Simulation summary

LDA gives ZrRb2BrCl5 (I4mm) (remark: doubtful: it includes the strain energy of another functional's geometry) a mixing enthalpy with respect to Fm-3m Rb2ZrBr6 and Fm-3m Rb2ZrCl6 of 3.136 meV/atom.